Calculated properties

Q: What does AM05 give for tetragonal Pd4Mg3Al intermetallic [P4/mmm] (33% unlike-species pairs, P4/mmm ordering) (remark: doubtful: it includes the strain energy of another functional's geometry)?
A: The relative energy E_rel (reference: Im-3m ordering) is -8.018 meV per atom.

Task: estimate the OFR2 result for Pd3PtCu4 [P4/mmm] (P4/mmm order with 33% unlike pairs) (remark: doubtful: it includes the strain energy of another functional's geometry).
Answer: relative energy E_rel (reference: Im-3m ordering) 4.926 meV per atom